* Y2AlInBr8 (space group P-1): r2SCAN+rVV10 (remark: doubtful) CBM effective mass 1.03 m_e
* CaOSZn (space group P6₃mc, No. 186), +1.5% [11-20] uniaxial strain: MACE-MPA-0 (machine-learned potential) E_strain 1.124 meV per atom, axial stress under uniaxial loading (tensile positive) 1.337 GPa
* AgAl₂Cu₅ (space group P4/mmm, No. 123): HSE06 electronic density of states near the Fermi level (within about 0.2 eV) 0.235 states/eV per atom
* Al₃Ca₃CoCu₂Sr₃ (space group Cm, No. 8), under 0.5 GPa pressure: PET-OMat-S (machine-learned potential) cell volume per atom 30.1 A^3/atom
* LiZrRuSb (space group F-43m): PET-OMAD-S (machine-learned potential) softest optical mode frequency at q = 0 (negative if unstable) 166.0 1/cm, average lattice thermal conductivity at 300 K 11.32 W m⁻¹ K⁻¹, isotopically pure lattice thermal conductivity κ_pure at 300 K, averaged over x, y and z 12.01 W m⁻¹ K⁻¹
* Br₆CsHgSc (space group P312, No. 149), under 1 GPa pressure: HSE06 theoretical min. direct gap 3.193 eV
* Al₄As₂NP (space group R3m, No. 160): HSE06 softest optical mode frequency at q = 0 (negative if unstable) 65.99 1/cm
* Al₃Pd₂RhZr₃ (space group P-62m, No. 189): SevenNet-0 (machine-learned potential) (remark: doubtful: it relaxed to a cell whose proportions differ from the given one's by over 8%) Voigt–Reuss–Hill shear modulus 23.48 GPa, Hill-averaged Young's modulus 66.51 GPa, elastic tensor component C11 177.3 GPa, elastic tensor component C12 136.0 GPa, elastic tensor component C13 122.3 GPa, elastic tensor component C33 127.9 GPa
* ordered In₀.₂₅Ga₀.₅Al₀.₂₅Sb (space group R3m, No. 160): PBEsol cell volume per atom 30.2 A^3/atom
* LaMnSi (space group P4/nmm, No. 129): r2SCAN+D3(BJ) cell volume per atom 20.9 A^3/atom
* Ti3Mo2Co (space group P4/mmm): PET-OMat-S (machine-learned potential) (remark: without LO-TO splitting) highest Γ-point phonon frequency 274 1/cm
* CuPd₂Sc (space group P4/mmm, No. 123): PET-OMat-S (machine-learned potential) K0 137 GPa
* CCdN₂ (space group R-3m, No. 166), strained +2.4% in shear between [11-20] and [1-100]: HSE06 theoretical electronic band gap 3.61 eV
* AlB2 (space group P6/mmm), +1% uniaxial strain along [0001]: HSE06 electronic density of states near the Fermi level (within about 0.2 eV) 0.110 states/eV per atom, E_strain 0.954 meV per atom, axial stress under uniaxial loading (tensile positive) 3.624 GPa
* ordered CuGeS₀.₅Te₁.₅ (space group R3m, No. 160): optB88-vdW (remark: doubtful) electronic density of states near the Fermi level (within about 0.2 eV) 0.528 states/eV per atom
* Ta2TiSi3C6 (space group P3m1), +3.6% shear strain between [0001] and [11-20]: r2SCAN average nearest-neighbour interatomic distance 1.953 Å, shortest Si nearest-neighbour distance 1.919 Å, longest Si bond length in the first coordination shell 1.948 Å
* CaAgSb (space group F-43m): vdW-DF-cx (remark: doubtful: the gap is so narrow that the bands may be inverted) CBM effective mass 0.40 m_e
* IrRu₇ (space group P-6m2, No. 187): HSE06 theoretical electronic band gap 0.00 eV
* AgCsKSb (space group Ama2, No. 40): r2SCAN CBM effective mass 0.69 m_e
* AsCaNaO₄ (space group I-4, No. 82): SevenNet-l3i5 (machine-learned potential) K0 35 GPa
* CdP₂Si (space group I-42d, No. 122), (001) in-plane biaxial strain of -1.5%: r2SCAN cell volume per atom 20.9 A^3/atom
* CdCsP (space group P6₃/mmc, No. 194): PBEsol (remark: without LO-TO splitting) highest Γ-point phonon frequency 270 1/cm
* SnHg2ZnTe4 (space group P-4m2): MS-B86bl cell volume per atom 36.1 A^3/atom
* GeSi6C (space group R3m), at 5 GPa: HSE06 theoretical electronic band gap 0.00 eV